yttrium zirconium nitride (YZr4N6) (Cmcm, orthorhombic) by r2SCAN, for the best-conducting or the mean polarisation => ħω at interband Im ε = 1 (best-conducting or mean polarization) 0.50 eV, lowest plasmon energy ħω_p (highest-conductivity or averaged polarization) 1.42 eV
C1 P2 Sc4 (R-3m, rhombohedral) by r2SCAN, for the best-conducting or the mean polarisation => ħω at interband Im ε = 1 (best-conducting or mean polarization) 0.31 eV
bismuth iron oxide (Bi5Fe2O12) (C2/m, monoclinic) by r2SCAN, for the best-conducting or the mean polarisation => ħω at interband Im ε = 1 (best-conducting or mean polarization) 0.56 eV
Hf4C3N (R-3m) by r2SCAN, for the best-conducting or the mean polarisation => ħω at interband Im ε = 1 (best-conducting or mean polarization) 0.30 eV
bismuth indium telluride (Bi2InTe4) (R-3m, rhombohedral) by r2SCAN+rVV10, for the best-conducting or the mean polarisation => ħω at interband Im ε = 1 (best-conducting or mean polarization) 0.64 eV
Ge2 In1 Te3 (Immm, orthorhombic) by r2SCAN, for the best-conducting or the mean polarisation => ħω at interband Im ε = 1 (best-conducting or mean polarization) 0.48 eV